Computed values

formula & symmetry & system & method & remark & result \\
\hline
Ba₂TiRuO₆ & P4/mmm, #123 & - & MACE-MPA-0 (machine-learned potential) & - & lowest optical-branch frequency at the BZ center (negative for an imaginary mode) -192.9 1/cm \\
Pd4GeSi & P-6m2 & - & r2SCAN meta-GGA & - & average DOS within approximately ±0.2 eV of the Fermi level 0.435 states/eV per atom \\
MgGa₂GeN₄ & Pmm2, #25 & - & PBEsol+D3 & - & calculated energy band gap 0.9 eV \\
Ti₂TaW₃ & P3m1, #156 & (0001) in-plane biaxial strain of -0.8% & rVV10 & - & average DOS within approximately ±0.2 eV of the Fermi level 1.099 states/eV per atom; strain energy per atom 2.291 meV/atom; mean biaxial stress (tension positive) -2.745 GPa \\
CoNbO₄ & Cmmm, #65 & P = 15 GPa & DFT (PBEsol) & - & cell parameter a 6.209 Å; unit-cell parameter b 6.272 Å; lattice constant c 2.934 Å; ρ_calc 6.275 g cm⁻³; average nearest-neighbour interatomic distance 1.865 Å \\
WNbSe₃Te & P3m1, #156 & (0001) in-plane biaxial strain of +3% & rev-vdW-DF2 & - & average DOS within approximately ±0.2 eV of the Fermi level 0.523 states/eV per atom; strain energy per atom 21.24 meV/atom; mean biaxial stress (tension positive) 5.005 GPa \\
delta-AuSn & P6₃/mmc, #194 & biaxially strained by -4.5% in the (112̄0) plane, cell otherwise fixed & DFT (PBE) & - & average DOS within approximately ±0.2 eV of the Fermi level 0.308 states/eV per atom; avg. Fermi velocity vF 11.42 10⁵ m/s \\
ScTaNb₂Mn₂ & Imm2, #44 & P = 15 GPa & r2SCAN meta-GGA & - & average DOS within approximately ±0.2 eV of the Fermi level 0.626 states/eV per atom \\
SnSi₇ & Pm, #6 & - & r²SCAN+SOC & doubtful: the gap is so narrow that the bands may be crossed or inverted & calculated minimum direct band gap 0.252 eV \\
Sc₂Ge₂Te₅ & P3̄m1, #164 & - & DFT-LDA & - & heat of formation -0.7 eV/atom \\
In₃GaAl₂N₆ & P3m1, #156 & (112̄0) in-plane biaxial strain of +2.4% & DFT (PBEsol) & - & strain component in the direction normal to (112̄0) -1.666 % \\
GaAlNSb & Pmm2, #25 & - & revPBE & doubtful: it includes the strain energy of another functional's geometry & heat of formation -0.1 eV/atom \\
Hf₃Sn₃N₈ & R3̄m, #166 & (112̄0) in-plane biaxial strain of +1% & DFT (PBEsol) & - & cell parameter a 6.433 Å; lattice constant c 15.73 Å; ρ_calc 8.946 g cm⁻³; average nearest-neighbour interatomic distance 2.125 Å; shortest Hf–neighbor distance in the first coordination shell 2.177 Å; maximum distance from Hf to its first-shell neighbors 2.189 Å \\
Ge₂ZrNbO₆ & P4/mmm, #123 & - & DFT (PBE) & doubtful: it includes the strain energy of another functional's geometry & heat of formation -2.0 eV/atom \\
Ag₃Pt₃Si₂ & Pmmm, #47 & - & MACE-MPA-0 (machine-learned potential) & - & lowest optical-branch frequency at the BZ center (negative for an imaginary mode) -97.38 1/cm \\
germanium (Ge) & P4₃2₁2, #96 & +1.2% axial strain in the [110] direction & Tersoff (force field) & - & strain energy per atom 0.642 meV/atom; uniaxial stress (+ tensile, − compressive) 0.786 GPa \\